{"formula": "Ca2RuBiO6", "sg": "C2/m", "xc": "LAK", "total magnetic moment per atom [μ_B/atom]": 0.30}